We ran r2SCAN on TbAs (terbium monoarsenide) (Fm-3m) and found that its density is 7.83 g/cm³, its energy above competing phases is -292 meV/atom and its states at Fermi level is 0.08 per eV per atom.
When TcP3 (Pnma) is calculated with r2SCAN, the density is 5.14 g/cm³ and the cohesive energy is 4.63 eV/atom.
We ran optB86b-vdW on In2TiO5 (indium titanate) (C2/m) and found that its density is 5.50 g/cm³. In experiments on In2TiO5 (Pnma), the density is 6280 kg/m³.
We ran r²SCAN+rVV10 on YZn5 (P6/mmm) and found that its density is 7.05 g/cm³, its energy above competing phases is -5 meV/atom, its cohesive energy is 2.47 eV/atom and its states at Fermi level is 0.29 per eV per atom.
We ran r²SCAN+D4 on ZnAs2O3Cl2 (P212121) and found that its density is 3.91 g/cm³.
We ran PBEsol on BaInSn4 (P6/mmm) and found that its density is 6.92 g/cm³ and its states at Fermi level is 0.47 per eV per atom.
When double perovskite Ba2ScSbO6 is calculated with r2SCAN, the density is 6.42 g/cm³, the energy above competing phases is -126 meV/atom and the cohesive energy is 5.72 eV/atom. As measured, Ba2ScSbO6 (tetragonal) has a density of 6.54 g/cm³.
When gamma-tin difluoride is calculated with r²SCAN+rVV10, the density is 4.99 g/cm³, the energy above competing phases is 9 meV/atom and the cohesive energy is 4.18 eV/atom. Experiment gives SnF2 (C2/c) a cohesive energy of 3.81 eV per atom (heats of formation). Experiment gives SnF2 (monoclinic, C2/c) a density of 4.85 g/cm³.
We ran r2SCAN on ScRh3C (Pm-3m) and found that its density is 9.01 g/cm³, its energy above competing phases is 75 meV/atom, its cohesive energy is 6.14 eV/atom and its states at Fermi level is 0.09 per eV per atom.
When LuRh3B2 (P6/mmm) is calculated with r2SCAN, the density is 10.88 g/cm³, the energy above competing phases is 2 meV/atom, the cohesive energy is 6.27 eV/atom and the states at Fermi level is 0.35 per eV per atom.
When LiCuGa2 (Fm-3m) is calculated with r2SCAN, the density is 6.37 g/cm³, the energy above competing phases is 80 meV/atom, the cohesive energy is 2.98 eV/atom and the states at Fermi level is 0.23 per eV per atom.
We ran r2SCAN on MgB12C2 (Imma) and found that its density is 2.72 g/cm³, its energy above competing phases is -37 meV/atom and its cohesive energy is 6.28 eV/atom.
We ran vdW-DF3-opt2 on LiBiOTe (P3m1) and found that its density is 6.86 g/cm³ and its energy above competing phases is 206 meV/atom.
When KBiO2 (C2/c) is calculated with r2SCAN, the density is 6.09 g/cm³, the energy above competing phases is -42 meV/atom and the cohesive energy is 3.70 eV/atom.
When Li4TiO4 (Cmcm) is calculated with r2SCAN, the density is 2.61 g/cm³, the energy above competing phases is -5 meV/atom and the cohesive energy is 5.07 eV/atom.
When RaSr3 (P63/mmc) is calculated with r2SCAN, the density is 3.32 g/cm³.